Calculated properties

| Crystal | Symmetry | measured | Method | Formation energy [eV per atom] |
|---|---|---|---|---|
| mercury selenide | Pmn2$_1$ | HgSe (cubic, F-43m): formation enthalpy = -0.306 eV/atom | PET-OMAD-S (machine-learned potential) | -0.13 |
| Zr$_4$ZnInC$_2$ | P$\bar{6}$m2 | - | PBEsol | -0.66 |